Calculated properties

Q: What does PBEsol ΔSCF on r2SCAN+rVV10 geometries give for a surface O atom (bonded to H and Al, and to Al of the adsorbate; 0.5 Å below the adsorbate-free surface's top heavy atom) beside intact adsorbed AlEt3 on amorphous Al2O3 with 7.2 OH per nm² (coverage 0.90 per nm²) (remark: its lab check passed, but had no case like this; one small patch, and a learned potential made the glass; the surface is metastable, as it has a lower form)?
A: The core-level O 1s binding energy (from the vacuum level of the adsorbate-free surface, calibrated to one measured line) is 537.31 eV and the core-level O 1s binding-energy shift (relative to the substrate's own line) is 1.26 eV.

Task: estimate the rev-vdW-DF2 on r2SCAN+rVV10 geometries result for the reaction Si-O + NH3 → Si-NH2 + H-O of one molecule with one Si-O bond in vitreous SiO2 (for cleavage of one 1.65 Å bond chosen for its low transition- and final-state energies, with attack on Si bound to 4 O and the leaving O bridging 2 Si at 157°) (remark: not checked against measurements; a learned potential made the glass).
Answer: energy of the molecule beside the bond before it reacts (relative to the free gas and the empty glass) -0.21 eV